| formula | space group | system | theory | remark | result |
|---|---|---|---|---|---|
| pristine NiSi(010) in the Pnma setting with b as the smallest lattice parameter | - | surface Si atom (bonded to 4 Ni and Si, and to Cl of the adsorbate; 0.1 Å above the adsorbate-free surface's top heavy atom) beside adsorbed atomic Cl, adsorbate coverage of 0.89 per nm² | r²SCAN ΔSCF on r²SCAN+rVV10 geometries | its lab check passed, but had no case like this; the thin slab distorts; the surface is metastable, as it has a lower form | Fermi-referenced Si 2p3/2 XPS binding energy calibrated to a single measured peak 99.86 eV; Si 2p3/2 CLS relative to the substrate component 0.29 eV; initial-state contribution to the substrate-referenced silicon 2p3/2 binding-energy shift 0.20 eV; ΔBE_final(Si 2p3/2) vs. substrate peak 0.09 eV |
| LiPt2 | Fd-3m | cell and coordinates from the r²SCAN meta-GGA | r²SCAN + spin-orbit coupling + Boltzmann transport with a constant mean free path | the same calculation in r2SCAN missed its lab check | low-field Hall coefficient R0 at T = 295 K 1.67 ×10⁻¹⁰ m³/C |
| amorphous In-Ga-Zn oxide (In:Ga:Zn = 2:1:1) | - | O atom (neighbours Ga at 1.97 Å (which has 4 O), Ga at 1.99 Å (4 O), Zn at 2.11 Å (4 O), In at 2.30 Å (6 O); 2.21 Å from the defect) at an O vacancy (charge +2; the missing O was bonded to 1 In, 1 Ga and 1 Zn; nearest metals Ga at 2.1 Å, Zn at 2.1 Å, In at 2.3 Å, In at 3.7 Å and In at 3.8 Å) | HSE06 ΔSCF on r²SCAN geometries | not checked against measurements; a learned potential made the glass; without the cell's charged background, about 0.2 eV higher per unit of positive charge | oxygen 1s core-level binding energy minus its mean value in the film without defects 1.16 eV |
| the gas-phase reaction Ga(NiPr2)3 → Ga(NiPr2)2 + NiPr2 | - | - | PBE0-D3(BJ) | not checked against measurements | bond dissociation enthalpy (BDE) at 298 K 271.8 kJ mol⁻¹; entropy of reaction at 298 K and 1 bar 236 J/(mol K) |
| amorphous form of InGaZnO4 | - | H atom (neighbours Zn at 1.71 Å (which has 4 O), Ga at 1.80 Å (4 O); nearest O at 2.43 and 2.44 Å) at interstitial H (charge -1; as H on metal; nearest metals Zn at 1.7 Å, Ga at 1.8 Å, Zn at 2.7 Å, Ga at 2.9 Å and Zn at 3.0 Å) | r²SCAN | such values missed their lab check, which had only other elements; a learned potential made the glass; usually not the lowest form at this charge; the sign means little, as η is near 1 | ²H quadrupole coupling constant C_Q 0.037 MHz; EFG asymmetry parameter η 0.90 |
| Mo/Mo(110), single adatom at a close-packed step with alternating Mo and Ni edge atoms | - | - | RPBE | the adatom is metastable, as it's lower once it enters or rearranges the surface; the added element's arrangement is assumed | adatom energy at the step bottom relative to the terrace -0.509 eV |
| reaction Ru(acac)2(CO)2(g) + 2 BH3(g) → Ru(s) + 2 BH2OC(CH3)(CHC(CH3)(O))(g) + 1/2 C2H4(g) + CO2(g) | - | acac: acetylacetonate | r²SCAN+rVV10//rev-vdW-DF2 | this method missed its lab check, putting depositions too far uphill | reaction energy (electronic) -4.06 eV; thermodynamic driving force as ΔG of reaction at 200 °C, each gas at 1 bar -4.11 eV; thermodynamic driving force as ΔG of reaction at 300 °C, each gas at 1 bar -4.16 eV; thermodynamic driving force as ΔG of reaction at 400 °C, each gas at 1 bar -4.21 eV |
| alpha-alumina | R-3c | O-site N (N_O), lowest-energy structure taken separately for each charge | HSE | not checked against measurements | ΔV_rel (q = -1, EF = EV) 3.2 Å^3; V_rel (q = -1, EF = CBM) -5.0 Å^3; strain derivative of the defect formation energy, dE_f/dε, for biaxial tension in the (001) plane, q = -1, EF at the VBM -170 meV/%; dE_f/dε for uniaxial stress ∥ [100] (ε > 0 in tension, q = -1, EF = E_VBM, min. over orientations) -65 meV/%; formation energy change per unit tensile strain under [100] uniaxial stress, highest value over orientations, q = -1, EF at the valence band maximum -49 meV/% |
| silanol-terminated SiO2(101) in the α-cristobalite structure, αOH = 4.9 OH/nm² (single silanols only) | - | reaction O-SiH2I* + OH → O-SiH2(OH)* + I (ligand's substitution by a radical; following O-H* + SiH2I2 → O-SiH2I* + HI; the grafted Si is bonded to one O of the surface), surface cell area 1.63 nm² | HSE06-D3(BJ)//r²SCAN+rVV10 | not checked against measurements; no saddle was found | overall barrier height, largest energy difference between any state and a later, higher one, counting desorption 0.26 eV |
| an O vacancy in amorphous In-Ga oxide (In:Ga = 1:2) | - | 180-atom sample no. 6, Fermi level at the conduction band minimum, against ½O2 | DD-PBE0 | a learned potential made the glass; not checked against measurements; corrected for the glass's own relaxation | formation energy of the most stable site plus percolation barrier for migration, charge +2 5.07 eV |
| the gas-phase dissociation SnF4(PMe3) → SnF4 + PMe3 | - | - | B2GP-PLYP-D3(BJ)//ωB97X-D3(BJ) | not checked against measurements | D_0 1.49 eV |
| substitutional Mg_Hf in a Mo(110)/m-HfO2(010)/Mo(110) stack with 5.6 excess O atoms per nm² | - | site in the monoclinic-phase HfO2 film with 7 O bonds, 3.2 Å from the electrode's outermost plane at interface 1, 9.4×10¹³ cm⁻² | LAK | one site in one model | Bader electron transfer from the defect to the electrode -0.75; Q_Bader(Mg) 1.77 e |